Computed values

F8 Hg2 K1 Rh1 (space group P2/m, #10); r2SCAN meta-GGA; field gradient Vzz (Hg) -14.6 ×10²¹ V/m²; field gradient's asymmetry (Hg) 0.99
Ge1 Ir1 Y1 (space group P-62m, #189); r2SCAN meta-GGA; field gradient Vzz (Y) -0.65 ×10²¹ V/m²; field gradient Vzz (Ir) 11.7 ×10²¹ V/m²; field gradient's asymmetry (Ir) 0.11; quadrupole coupling size (Ir) 231 MHz; highest NQR line (Ir) 116 MHz
Cs4RbAu2H (space group C2/m); r2SCAN meta-GGA; field gradient Vzz (Au) -5.08 ×10²¹ V/m²; field gradient's asymmetry (Au) 0.11
MgPd5Au2 (space group I4/mmm); r2SCAN meta-GGA; field gradient Vzz (Au) 13.2 ×10²¹ V/m²; field gradient's asymmetry (Au) 0.29
Al3 Ir1 Y4 (space group Pmm2, #25); r2SCAN meta-GGA; field gradient Vzz (Ir) 22.6 ×10²¹ V/m²; field gradient's asymmetry (Ir) 0.78; quadrupole coupling size (Ir) 446 MHz; highest NQR line (Ir) 245 MHz
Rb2BaOsO6 (space group R-3); r2SCAN meta-GGA; field gradient Vzz (Os) 0.039 ×10²¹ V/m²; field gradient's asymmetry (Os) 0.00; quadrupole coupling size (Os) 0.815 MHz; highest NQR line (Os) 0.407 MHz
Al3 Au2 Ca3 (space group Pnma, #62); r2SCAN meta-GGA; field gradient Vzz (Au) 10.1 ×10²¹ V/m²; field gradient's asymmetry (Au) 0.39; quadrupole coupling size (Au) 133 MHz; highest NQR line (Au) 68.2 MHz
Au1 Mn2 Pd1 (space group Pmmm, #47); r2SCAN meta-GGA; field gradient Vzz (Au) -8.14 ×10²¹ V/m²; field gradient's asymmetry (Au) 0.79; quadrupole coupling size (Au) 108 MHz; highest NQR line (Au) 59.2 MHz
Au1 F6 H1 (space group C2, #5); r2SCAN+rVV10; field gradient Vzz (Au) -22.2 ×10²¹ V/m²; field gradient's asymmetry (Au) 0.16; quadrupole coupling size (Au) 294 MHz; highest NQR line (Au) 148 MHz
Ca4 In1 Pt1 (space group C2/c, #15); r2SCAN meta-GGA; field gradient Vzz (Pt) -29.2 ×10²¹ V/m²; field gradient's asymmetry (Pt) 0.02
Zr5PtGa2 (space group I4/mcm); r2SCAN meta-GGA; field gradient Vzz (Pt) 3.83 ×10²¹ V/m²; field gradient's asymmetry (Pt) 0.00
Al1 Au1 Ca1 In1 (space group Cmc21, #36); r2SCAN meta-GGA; field gradient Vzz (Au) 6.91 ×10²¹ V/m²; field gradient's asymmetry (Au) 0.94
Au1 Ni2 Si4 (space group R-3m, #166); r2SCAN meta-GGA; field gradient Vzz (Au) -29.0 ×10²¹ V/m²; field gradient's asymmetry (Au) 0.00
Ge1 Ir2 Y5 (space group I4/mcm, #140); r2SCAN meta-GGA; field gradient Vzz (Ir) -18.3 ×10²¹ V/m²; field gradient's asymmetry (Ir) 0.44; quadrupole coupling size (Ir) 361 MHz; highest NQR line (Ir) 186 MHz
Cs3 F6 Hg1 (space group P21/c, #14); r2SCAN meta-GGA; field gradient Vzz (Hg) -21.4 ×10²¹ V/m²; field gradient's asymmetry (Hg) 0.15; quadrupole coupling size (Hg) 200 MHz; highest NQR line (Hg) 101 MHz
Al1 La2 Pt6 (space group P-3m1, #164); r2SCAN meta-GGA; field gradient Vzz (La) 2.35 ×10²¹ V/m²; quadrupole coupling size (La) 11.7 MHz; highest NQR line (La) 2.51 MHz; field gradient Vzz (Pt) -23.3 ×10²¹ V/m²; field gradient's asymmetry (Pt) 0.33
Ir1 La2 Rh3 Sb4 (space group P-4m2, #115); r2SCAN meta-GGA; field gradient Vzz (Ir) -15.8 ×10²¹ V/m²; field gradient's asymmetry (Ir) 0.00
Ce3Ir2B2N3 (space group I4/mmm); r2SCAN meta-GGA; field gradient Vzz (Ir) 52.2 ×10²¹ V/m²; field gradient's asymmetry (Ir) 0.00; quadrupole coupling size (Ir) 1029 MHz; highest NQR line (Ir) 515 MHz; field gradient Vzz (B) -0.90 ×10²¹ V/m²
Co1 Ir2 Rh2 (space group Immm, #71); r2SCAN meta-GGA; field gradient Vzz (Ir) -6.17 ×10²¹ V/m²; field gradient's asymmetry (Ir) 0.48; quadrupole coupling size (Ir) 122 MHz; highest NQR line (Ir) 63.1 MHz
H7 Ir1 Rb2 (space group C2/c, #15); r2SCAN meta-GGA; field gradient Vzz (Ir) -16.8 ×10²¹ V/m²; field gradient's asymmetry (Ir) 0.30
TaAuZn2 (space group P4/mmm); r2SCAN meta-GGA; field gradient Vzz (Au) 7.58 ×10²¹ V/m²; field gradient's asymmetry (Au) 0.00
Ir1 Si3 Y4 (space group Pmm2, #25); r2SCAN meta-GGA; field gradient Vzz (Ir) -24.9 ×10²¹ V/m²; field gradient's asymmetry (Ir) 0.50; quadrupole coupling size (Ir) 491 MHz; highest NQR line (Ir) 256 MHz
Al7 Au1 Sr2 (space group P4mm, #99); r2SCAN meta-GGA; field gradient Vzz (Au) -15.3 ×10²¹ V/m²; field gradient's asymmetry (Au) 0.00; quadrupole coupling size (Au) 202 MHz; highest NQR line (Au) 101 MHz
Ba1 Cu1 Ir1 Zn1 (space group R3m, #160); r2SCAN meta-GGA; field gradient Vzz (Ir) 24.8 ×10²¹ V/m²; field gradient's asymmetry (Ir) 0.00
Au1 Fe1 Sb6 (space group C2/m, #12); r2SCAN+rVV10; field gradient Vzz (Au) 2.77 ×10²¹ V/m²; field gradient's asymmetry (Au) 0.16; quadrupole coupling size (Au) 36.6 MHz; highest NQR line (Au) 18.4 MHz
Ir1 Pt1 Ru1 Ti1 (space group Pmmm, #47); r2SCAN meta-GGA; field gradient Vzz (Ru) -1.28 ×10²¹ V/m²; field gradient's asymmetry (Ru) 0.68
Co1 Pt2 (space group I4/mmm, #139); r2SCAN meta-GGA; field gradient Vzz (Pt) 7.24 ×10²¹ V/m²; field gradient's asymmetry (Pt) 0.00
Ca8 Ir1 Pd2 (space group C2/m, #12); r2SCAN meta-GGA; field gradient Vzz (Ir) -8.90 ×10²¹ V/m²; field gradient's asymmetry (Ir) 0.34; quadrupole coupling size (Ir) 176 MHz; highest NQR line (Ir) 89.5 MHz
Au1 Cd2 La1 Pt1 (space group I4mm, #107); r2SCAN meta-GGA; field gradient Vzz (Au) -29.5 ×10²¹ V/m²; field gradient's asymmetry (Au) 0.00; quadrupole coupling size (Au) 390 MHz; highest NQR line (Au) 195 MHz
Al3 Pt1 Sr1 (space group Pnma, #62); r2SCAN meta-GGA; field gradient Vzz (Pt) -7.93 ×10²¹ V/m²; field gradient's asymmetry (Pt) 0.64
In3 Ir1 Sr3 (space group C2/m, #12); r2SCAN meta-GGA; field gradient Vzz (Ir) -15.4 ×10²¹ V/m²; field gradient's asymmetry (Ir) 0.12; quadrupole coupling size (Ir) 304 MHz; highest NQR line (Ir) 152 MHz
Cd1 O6 Os1 Pb2 (space group P21/c, #14); r2SCAN meta-GGA; field gradient Vzz (Os) -3.44 ×10²¹ V/m²; field gradient's asymmetry (Os) 0.86